Calculated properties

At the rev-vdW-DF2 level, the reaction Ni(tmeda)Cl* + Al(CH3)2Cl2* → Ni(tmeda)(CH3)Cl* + Al(CH3)Cl2* on Al-terminated NiAl(100) (tmeda: tetramethylethylenediamine) (remark: this method missed its lab check) shows an activation barrier with respect to the separately adsorbed reactants of 1.68 eV.
According to rev-vdW-DF2, an adlayer of CH3CH(CH2)CH3 on Al/Cu-terminated θ-CuAl2(101) (1.41 nm² cell) (remark: not checked against measurements; at best metastable in rev-vdW-DF2; may be far too high, as forms that rebuild the surface were set aside) has an integral formation energy per adsorbate at 7.1 nm⁻², CH4(g)/H2(g) references of 4.06 eV.
According to harmonic transition-state theory on rev-vdW-DF2, the reaction AlH(N(CH3)2)2* → Al(N(CH3)2)2* + H* on Al-terminated D023-ZrAl3(110) (remark: this method missed its lab check on barriers) has a log10 of the forward rate constant in s⁻¹ at 200 °C of 10.0, a log10 of the forward rate constant in s⁻¹ at 300 °C of 10.6, a log10 of the forward rate constant in s⁻¹ at 400 °C of 11.1, a common logarithm of the rate constant of the back reaction in s⁻¹ per site, at 300 °C and unit coverages of 11.5 and a log10 of the reactive sticking coefficient at 300 °C of 0.0.
At the LDA level, tetragonal (P42/nmc) ZrO2 with Mg on 3.12% of the cation sites and W on 3.12% of the cation sites (stress-free, one quasi-random Zr30MgWO64 cell) (remark: not checked against measurements) shows a maximum pseudocubic lattice parameter of 5.108 angstrom.
At the r²SCAN level, O grain boundary diffusion along the Σ9 (221)[1-10] symmetric tilt boundary in fcc Au (remark: this method missed its lab check) shows an E_segr vs the solute in its ground-state site in bulk Au (<0 = bound) of -0.38 eV.
At the ωB97M-V/SMD//B3LYP-D4 level, the aqueous GaF2(H2O)-OGa(OH)2(H2O) + H3PO4 reaction (Ga–O cleavage, Ga2O3 cluster model) (3 additional explicit waters, etchant concentration 1 mol/L, via initial coordination of the entering group to the metal) (remark: this method missed its lab check; includes the metal's uptake of water; the metal may hold too few waters; forms with a further bridge, which can be much lower, were left out) shows a reactant-complex free energy at 25 °C, referenced to the free reactants of -40.7 kJ/mol, a ΔG_TS1 relative to the sum of the isolated reactants (Ga–O bond making, T = 25 °C) of -13.6 kJ/mol, an intermediate free energy referenced to the free reactants (bond not yet broken, entering group other than water bonded to the metal, 25 °C) of -57.5 kJ/mol, a ΔG_TS2 relative to the free reactants (Ga-O breaking, T = 25 °C) of -25.7 kJ/mol and a ΔG(separated reactants → product complex) at 25 °C of -50.8 kJ/mol.
At the r²SCAN on r²SCAN+rVV10 geometries level, a Sb atom (in C8H23OSb2Si2; bonded to 2 Si and Sb) of the adsorbed product of the step O-Sb(OEt)2* + Sb(SiMe3)3 → O-Sb(OEt)(Sb(SiMe3)2)* + SiMe3(OEt) (earlier: Sb(OEt)3 binds at O-H and loses OEt as EtOH) on OH-terminated α-cristobalite SiO2(101) bearing 4.9 single Si–OH groups per square nanometer (surface concentration Γ = 0.61 nm⁻²) (remark: the product may have lower forms) shows an initial-state Bader charge of Sb (no core hole) of -0.35 e.
According to r²SCAN, an O atom (of a hydroxyl; neighbours Ga at 1.92 Å (which has 5 O), In at 2.12 Å (5 O); H at 0.968 Å; 0.97 Å from the defect) at an O vacancy holding two H (charge +2; as one H on metal and a hydroxyl; the missing O was bonded to 3 Ga; nearest metals Ga at 1.9 Å, Ga at 1.9 Å, Ga at 3.1 Å, Ga at 3.8 Å and Ga at 3.9 Å) in amorphous InGaO_x (In/Ga = 1/5) (remark: such values missed their lab check; a learned potential made the glass; the sign means little, as η is near 1) has a NQCC C_Q for ¹⁷O of -5.88 MHz and an EFG tensor asymmetry of 0.93.